## rhombohedral stannum indium sulfide (space group R3m)
HSE06 + SOC results
intrinsic thermopower at 900 K with a scattering rate proportional to the density of states: -597 μV K⁻¹

## orthorhombic lithium iron nitride (space group Ibam)
r²SCAN results
hull distance: 0.0 meV atom⁻¹
E_coh per atom: 3.73 eV per atom
D_calc: 3.16 g/cm^3